With HSE06, we obtain for monoclinic Sn₅Si₇ (tin silicide) in Cm a formation energy per atom of 0.24 eV atom⁻¹.